DFT results

r²SCAN gives Cu4K3F13 (#139) an average volume per atom of 12.2 Å³/atom.